We ran LDA on r²SCAN+rVV10 geometries on the 180° DW on (10-10) in wurtzite-type Al0.796B0.204N (zigzag inversion domain boundary (IDB*), single random configuration of 216 sites) (remark: not checked against measurements; the path didn't fully converge) and found that its average activation energy per unit wall area for moving a flat domain wall by one step is 447 mJ/m².